At the PBE+D3 level, a nanosheet of HgGeBrCl5 (remark: doubtful: it includes the strain energy of another functional's geometry) shows a mixing energy relative to isostructural HgGeCl6 and HgGeBr6 sheets of -2.327 meV/atom.